DFT results

Q: What does DFT (r2SCAN) give for Y6AuSe5 in C2/m?
A: The worst-axis resistivity scaling figure of merit ρ$_0$ × λ is 42.3 ×10⁻¹⁶ Ω m².

Q: What does DFT (r2SCAN) give for monoclinic SrLa$_5$F$_{17}$ in Cm, #8?
A: The mean atoms-in-molecules (AIM) charge on Sr is 1.74 e, the mean atoms-in-molecules (AIM) charge on La is 2.40 e and the mean atoms-in-molecules (AIM) charge on F is -0.81 e.

Q: What does DFT (r2SCAN) give for monoclinic In$_2$Ga$_3$Sn in C2/c, #15?
A: The volume per atom is 22.7 A^3/atom.

Q: What does DFT (r2SCAN) give for tetragonal Ta$_3$PdAu in I4mm, #107?
A: The bulk modulus is 212 GPa.

Q: What does DFT (r2SCAN) give for SrNiSn3 in Pmn21?
A: The plasma frequency is 2.97 eV, the Fermi velocity v$_F$ (rms) is 4.87 ×10⁵ m/s, the bulk resistivity × electron mean free path is 29.5 ×10⁻¹⁶ Ω m², the plasma frequency along the direction where it is lowest is 2.55 eV, the Drude plasma energy (maximum over directions) is 3.42 eV and the figure of merit ρλ along the optimal transport axis is 22.8 ×10⁻¹⁶ Ω m².

Q: What does r2SCAN+rVV10 shifted to the HSE06 gap give for triclinic C$_{20}$H$_{20}$N$_2$O$_6$ in P$\bar{1}$, #2?
A: The direct optical absorption onset E$_{onset}$ at 1 μm⁻¹ is 3.37 eV, the calculated offset of the absorption onset above the band gap is 0.50 eV, the direct optical absorption onset E$_{onset}$ at 10 μm⁻¹ is 3.39 eV, the coefficient of direct absorption for 589 nm light is 0.00 per μm and the ideal solar cell efficiency for a 0.5 μm thick absorber with direct absorption only is 0.9 %.

Q: What does DFT (r2SCAN) give for K2Ag2TiS4 in C222?
A: The r2SCAN-calculated gap in the absence of spin-orbit effects is 1.80 eV.

Task: estimate the DFT (r2SCAN) result for Ca3Ni6Si2 in Im-3m.
Answer: unsigned quadrupole coupling constant (QCC) of Ni 12.0 MHz, highest zero-field quadrupole resonance frequency of the Ni nuclei 6.14 MHz, principal component of the electric field gradient at the silicon site 3.21 ×10²¹ V/m² and electric field gradient asymmetry η at the silicon nucleus 0.00